- FeCo8S8 [Fm-3m]: PBEsol+DMFT maximum long-time d-shell magnetic moment in the paramagnetic phase 0.151 Bohr magnetons, maximum equal-time d-shell moment 1.611 Bohr magnetons
- MoWSSe₃, isolated sheet: DFT (PBEsol) (remark: doubtful) EA 3.88 eV
- hexagonal yttrium scandium boride YScB₄ [P6/mmm, hexagonal], substitutional calcium impurity at the yttrium site, 1/9 substitution: DFT (PBEsol) N(E) within ~0.4 eV of EF 0.313 states/eV per atom
- monoclinic Ga₄N₃As [Pm, monoclinic], neutral arsenic vacancy defect (site 1 of 2), 32-atom supercell, referenced to the pure elements: hybrid DFT (HSE06) (remark: doubtful: it includes the strain energy of another functional's geometry) defect formation enthalpy ΔHf 0.07 eV
- hexagonal hafnium silicide Hf₅Si₃ [P6₃/mcm, hexagonal], substitutional iron impurity at the silicon site, doped with 8.33% iron: DFT (r2SCAN) a 7.854 Å, lattice parameter c 5.510 Å, ⟨dNN⟩ (dopant site, 11-fold coordination) 2.856 Å, atomic volume change ΔΩ/Ω0 0.289 %
- tetragonal calcium palladium gold silicide Ca₂Pd₃AuSi₄ [P4̄m2, tetragonal], neutral calcium vacancy defect, supercell of 40 atoms: DFT (PBEsol) N(E) within ~0.4 eV of EF 0.485 states/eV per atom
- orthorhombic Zr₅C₄N (010) [Immm, orthorhombic], 9.3 Å slab: hybrid DFT (HSE06) work function φ 3.44 eV
- monoclinic Au₃GaSn intermetallic [P2₁/m, monoclinic]: HSE12s+SOC computed E_gap 0.00 eV
- orthorhombic francium palladium telluride Fr₂Pd₃Te₄ (110) [Fmmm, orthorhombic], 6.0 Å slab: MS0 (remark: doubtful: the gap is so narrow that the bands may be crossed or inverted) computed minimum direct band gap 0.166 eV
- orthorhombic gallium aluminum arsenide GaAl₇As₈ [Amm2, orthorhombic], substitutional cadmium impurity at the aluminum site (site 4 of 4), 1/21 substitution: hybrid DFT (HSE06) computed widest band gap in the vicinity of the Fermi level 1.943 eV, computed highest occupied to lowest unoccupied eigenvalue gap 0.000 eV
- monoclinic thallium bismuth selenide Tl₅BiSe₄ (010) [C2/m, monoclinic], 6.4 Å slab: hybrid DFT (HSE06) computed E_gap 0.17 eV
- HfZrTiTe6 [Cm]: r2SCAN+D3(BJ) average volume per atom 29.5 Å³ per atom
- tetragonal CaCo₄In₆ intermetallic [I4̄2m, tetragonal], (001) surface, 4.8 Å slab: HISS computed E_gap 0.00 eV
- triclinic In₂K₂IBr₅ [P1, triclinic]: hybrid DFT (HSE06) mass per unit volume 3.562 g/cc, mean nearest-neighbour distance 2.891 Å, a 8.016 Å, lattice parameter b 8.072 Å, lattice parameter c 8.235 Å, mean nearest-neighbour (NN) distance of iodine for a coordination number of 4 3.335 Å
- ZrSnS2Se2 [C2/m], sheet, 2 layers: r2SCAN+rVV10 ionization potential (IP) 6.52 eV
- RuNi2Cu [P-6m2]: DFT (r2SCAN) (remark: doubtful: it includes the strain energy of another functional's geometry) formation energy per atom 0.13 eV per atom
- Ta2PtAl3 [R-3m], neutral N interstitial, 24-atom cell: hybrid DFT (HSE06) N(E) within ~0.4 eV of EF 0.271 states/eV per atom
- orthorhombic EuIrSn₂ intermetallic [Cmcm, orthorhombic], (010) surface, 11.0 Å slab: HISS net magnetic moment μ 1.76 μ_B/atom
- LaCu3S3 [R-3]: DFT (r2SCAN) a 6.752 Å, lattice parameter c 20.02 Å
- Hf4NO [P21/c], (001) surface, 14.0 Å film: DFT (LDA) N(E) within ~0.2 eV of EF 0.823 states/eV per atom
- LaAuZn2Si [Imm2], (100) surface, 12.7 Å film: r2SCAN+SOC (remark: doubtful: it includes the strain energy of another functional's geometry) surface energy γ 1.25 J m-2
- orthorhombic titanium zirconium nickel silicide Ti₂ZrNi₄Si₄ [Immm, orthorhombic]: DFT (PBEsol) B0 189 GPa
- chalcopyrite SnCdAs₂, substitutional lithium impurity at the cadmium site, 1/8 substitution: r2SCAN+SOC (remark: doubtful) substitution energy -0.08 eV
- orthorhombic C₃N [Cmmm, orthorhombic], substitutional sulfur impurity at the nitrogen site, doped with 25% sulfur: r2SCAN+D3(BJ) a 4.257 Å, lattice parameter b 7.363 Å, lattice parameter c 6.251 Å, average distance from the dopant site to its nearest neighbor 1.490 Å, atomic volume change ΔΩ/Ω0 -2.228 %